{"compound": "HoHg(111) (Pm-3m)/HgI₂(001) (P4₂/nmc) interface", "method": "r²SCAN+rVV10 with HSE06 band edges", "remark": "this method failed a lab check: a barrier's change between two metals on one substrate; 4f levels left out", "electron barrier [eV]": 0.21, "hole barrier [eV]": 1.55}
{"compound": "zircon-structured HfSiO₄(101)–CuAu(101) interface", "method": "r²SCAN+rVV10 with HSE06 band edges", "electron barrier [eV]": 4.13}
{"compound": "a-Ga₀.₉La₀.₁O₁.₂₉N₀.₁₄/4H-SiC insulator-semiconductor interface", "method": "r²SCAN with hybrid band edges", "remark": "a learned potential made the glass; this method failed a lab check: barrier for electrons", "electron barrier [eV]": -0.795}
{"compound": "amorphous Hf0.9Si0.1O2 on monolayer WSe2", "method": "r²SCAN with hybrid band edges", "remark": "a learned potential made the glass; this method failed its lab check", "electron barrier [eV]": 1.733, "hole barrier [eV]": 2.984}
{"compound": "AlGaAs₂(110)/TiC interface", "method": "r²SCAN with HSE06 band edges", "remark": "this method failed a lab check: a barrier's change between two contacts on one III–V crystal; this method failed a lab check: a barrier's change between two nitrides or other such compounds on Si or Ge", "electron barrier [eV]": 0.70, "hole barrier [eV]": 1.04}
{"compound": "Au(111) (Fm-3m)/K₂Pt(111) (Fm-3m) interface", "method": "r²SCAN+rVV10 with HSE06 band edges", "remark": "this method failed a lab check: a barrier's change between two metals on one substrate", "electron barrier [eV]": 0.80, "hole barrier [eV]": 1.02}
{"compound": "monolayer GeSe contacted by TiN(110)", "method": "r²SCAN+rVV10 with HSE06 band edges", "remark": "the sheet didn't stay whole; this method failed a lab check: a barrier's change between two contacts, against spectra", "electron barrier [eV]": 0.915, "hole barrier [eV]": 0.955}
{"compound": "α-Ga₂O₃(0001)/Hf₂Ni interface", "method": "r²SCAN with HSE06 band edges", "remark": "this method failed its lab check", "electron barrier [eV]": -0.22, "hole barrier [eV]": 4.84}
{"compound": "Mo substituting for Ti at the C49-TiSi₂(010)/Si(001) interface", "system": "1.69×10¹⁴ per cm²", "method": "r²SCAN", "remark": "an idealized interface; this method failed its lab check", "electron barrier [eV]": 0.39, "hole barrier [eV]": 0.39}
{"compound": "c-BN(001)/RhO₂ interface", "method": "r²SCAN with HSE06 band edges", "remark": "this method failed its lab check", "electron barrier [eV]": 4.32, "hole barrier [eV]": 1.46}
{"compound": "Er2Pt on Ga2AsP(001)", "method": "r²SCAN with HSE06 band edges", "remark": "this method failed its lab check; 4f levels left out", "electron barrier [eV]": 0.68, "hole barrier [eV]": 1.13}
{"compound": "P63/mmc Co(0001) on R-3m CsICl2(12-32)", "method": "r²SCAN+rVV10 with HSE06 band edges", "remark": "this method failed a lab check: a barrier's change between two metals on one substrate", "electron barrier [eV]": 0.85, "hole barrier [eV]": 2.35}
{"compound": "P-6m2 WC(11-20) on C2/c Nb2O5(100)", "method": "r²SCAN+rVV10 with HSE06 band edges", "remark": "this method failed a lab check: a barrier's change between two metals on one substrate", "electron barrier [eV]": 0.28, "hole barrier [eV]": 3.83}
{"compound": "InAs(110)/VNi₃ interface", "method": "r²SCAN with HSE06 band edges", "remark": "this method failed its lab check", "electron barrier [eV]": -0.48, "hole barrier [eV]": 0.73}
{"compound": "Si(111)/SrSi interface, with segregated Ti", "method": "r²SCAN with HSE06 band edges", "remark": "this method failed its lab check", "electron barrier [eV]": 0.35, "hole barrier [eV]": 0.77}
{"compound": "c-BN(110)/TiCu₂Al interface", "method": "r²SCAN with HSE06 band edges", "remark": "this method failed its lab check", "electron barrier [eV]": 2.77, "hole barrier [eV]": 3.01}